Simulation summary

When a phosphorus atom occupying an oxygen lattice site (site 2 of 2) in Y3ScO6 in R-3 (1 in 24) is calculated with CAM-B3LYP (remark: doubtful), the calculated widest band gap in the vicinity of the Fermi level is 4.565 eV. We ran r²SCAN+SOC on Zr2NbRh (110) in P4/mmm (4.7 Å film) and found that its surface energy γ is 1.73 J/m². We ran WC on Co3Al in P-6m2 and found that its magnetization M is 0.95 μ_B/atom. We ran HSE03 on BeZn3S2Se2 (11-20) in R3m (5.7 Å film) and found that its CBM depth below vacuum is 3.42 eV. When Zr6RuTeSe in P-6 is calculated with PBEsol, the DOS near E_F (about ±0.4 eV) is 0.806 states/eV per atom, the VRH shear modulus G is 58.26 GPa, the VRH Young's modulus is 151.9 GPa, the maximum zone-centre phonon frequency ω_max of the modelled cell is 230.9 cm⁻¹, the energy relative to the composition-weighted average of Zr6RuTe2 and Zr6RuSe2 in their P-62m forms is -1.011 meV atom⁻¹ and the Poisson's ratio (Voigt–Reuss–Hill average) is 0.304. When a neutral vacant niobium site (site 2 of 3) in Ti4Nb3 in P21/m (28-atom cell) is calculated with BLYP, the DOS near E_F (about ±0.4 eV) is 1.506 states/eV per atom. We ran MS0 on BaZnAlSi2 (100) in I-4m2 (6.7 Å film) and found that its DOS near E_F (about ±0.2 eV) is 0.460 states/eV per atom. When a nickel atom occupying a silicon lattice site in V5MnSi2 in P-4m2 (1 in 8) is calculated with BEEF-vdW (remark: doubtful: it includes the strain energy of another functional's geometry), the substitutional energy is 2.02 eV.